Simulation summary

We ran r²SCAN+U on Ca5Mn2O7 [P-1] and found that its density is 3.87 g/cm³ and its energy above competing phases is 20 meV/atom. We ran r²SCAN on C2MoNb [R-3m, no. 166] and found that its density is 8.19 g/cm³, its energy above competing phases is 158 meV/atom, its cohesive energy is 7.07 eV/atom and its states at Fermi level is 0.47 per eV per atom. When La2O8Si2Sr [R-3m, no. 166] is calculated with r²SCAN, the density is 5.47 g/cm³, the energy above competing phases is 55 meV/atom and the cohesive energy is 6.66 eV/atom. When Ga3IrSe3 [Cm] is calculated with r²SCAN+rVV10, the density is 7.46 g/cm³, the energy above competing phases is 8 meV/atom and the cohesive energy is 4.16 eV/atom. We ran r²SCAN+rVV10 on CsAc2CuSe4 [I-42d] and found that its density is 6.81 g/cm³ and its cohesive energy is 4.69 eV/atom. We ran r²SCAN on Be2N2Zn [P42/nmc, no. 137] and found that its density is 4.41 g/cm³, its energy above competing phases is 4 meV/atom and its cohesive energy is 4.55 eV/atom. We ran r²SCAN on Fe2Li2O12Sb3 [P2, no. 3] and found that its density is 5.44 g/cm³, its energy above competing phases is 54 meV/atom and its cohesive energy is 4.50 eV/atom. We ran r²SCAN on LiMo3AsS5 [Cm] and found that its density is 4.41 g/cm³, its energy above competing phases is 21 meV/atom and its cohesive energy is 4.53 eV/atom. When Al5Cu5Si2Ta6 [C2/m, no. 12] is calculated with GGA-PBE, the density is 10.19 g/cm³, the energy above competing phases is 38 meV/atom, the cohesive energy is 5.48 eV/atom and the states at Fermi level is 0.44 per eV per atom. When CsKSn2 [C2/c, no. 15] is calculated with r²SCAN, the density is 3.74 g/cm³, the energy above competing phases is 24 meV/atom and the cohesive energy is 2.39 eV/atom. When CrKS2 [R-3m, no. 166] is calculated with r²SCAN, the density is 3.16 g/cm³, the energy above competing phases is -59 meV/atom and the cohesive energy is 3.82 eV/atom. We ran r²SCAN on CMn3Si [R-3m, no. 166] and found that its density is 5.63 g/cm³, its energy above competing phases is 147 meV/atom, its cohesive energy is 4.48 eV/atom and its states at Fermi level is 0.74 per eV per atom. When BaCaFe4O7 [Cc] is calculated with r²SCAN+U, the density is 4.68 g/cm³ and the energy above competing phases is 13 meV/atom. When Ag2MoO6Se [P63, no. 173] is calculated with r²SCAN+U, the density is 5.58 g/cm³ and the energy above competing phases is 76 meV/atom. We ran r²SCAN on CNaO3 [P21/c, no. 14] and found that its density is 2.19 g/cm³, its energy above competing phases is 99 meV/atom and its cohesive energy is 4.89 eV/atom. We ran r²SCAN+U on AsBiMnO6 [P312, no. 149] and found that its density is 6.82 g/cm³ and its energy above competing phases is -6 meV/atom. When Cl5FeTl2 [Cmcm, no. 63] is calculated with r²SCAN+U+rVV10, the density is 4.68 g/cm³. We ran r²SCAN+U on CuLiMnO4 [Imma, no. 74] and found that its density is 4.62 g/cm³ and its energy above competing phases is -23 meV/atom. When BaSe3Ta [P63/mmc, no. 194] is calculated with HSEsol, the density is 7.20 g/cm³ and the energy above competing phases is 19 meV/atom. When CsPbInSe3 [Cmcm] is calculated with r²SCAN+rVV10, the density is 5.63 g/cm³, the energy above competing phases is 59 meV/atom and the cohesive energy is 3.38 eV/atom. We ran r²SCAN+D4 on Al2O3 [Cmc21] and found that its density is 2.60 g/cm³. In the lab, Al2O3 (phase not stated) shows a density of 3.97 g/cm³ (fibre). When H4MgNi2 [I4/mmm, no. 139] is calculated with r²SCAN, the density is 4.74 g/cm³, the cohesive energy is 2.95 eV/atom and the states at Fermi level is 0.24 per eV per atom. When LaSn [Cmcm, no. 63] is calculated with GGA-PBE, the density is 6.61 g/cm³, the energy above competing phases is -27 meV/atom, the cohesive energy is 4.51 eV/atom and the states at Fermi level is 0.81 per eV per atom. We ran r²SCAN+rVV10 on Rb2Hg3Se4 [Ibam] and found that its density is 6.64 g/cm³, its energy above competing phases is -61 meV/atom and its cohesive energy is 2.35 eV/atom.